Q: What does r2SCAN+D4 give for Y3Rh in Pnma?
A: The resistivity times mean free path, along the worst axis is 33.5 10⁻¹⁶ Ω m² and the ratio of the highest to the middle plasma frequency is 1.1.